Computed values

Formula & Space group & Case & Theory & Result \\
\hline
LaAu$_2$ZnAl$_2$ & #164 & (11$\bar{2}$0) surface, t$_{film}$ = 4.4 Å & DFT (r2SCAN) & mean nearest-neighbour (NN) spacing 2.709 Å; film thickness (nucleus to nucleus) 2.645 Å; shortest nearest-neighbor distance 2.581 Å \\
Au8Ag3In2 & Cmmm & (110) surface, 14.0 Å film & DFT (PBEsol) & mean nearest-neighbour (NN) spacing 2.732 Å; film thickness (nucleus to nucleus) 12.13 Å; shortest nearest-neighbor distance 2.668 Å \\
VPdTe$_4$ & #8 & two-dimensional (2D) nanosheet, layer count 2 & rVV10 & mean nearest-neighbour (NN) spacing 2.693 Å; z$_{max}$ − z$_{min}$ of the atomic positions 10.23 Å; average spacing between adjacent layers 6.453 Å \\
CaGa$_2$Al$_2$ & #129 & (100) surface, t$_{film}$ = 4.3 Å & DFT (r2SCAN) & mean nearest-neighbour (NN) spacing 2.681 Å; film thickness (nucleus to nucleus) 2.569 Å; shortest nearest-neighbor distance 2.568 Å \\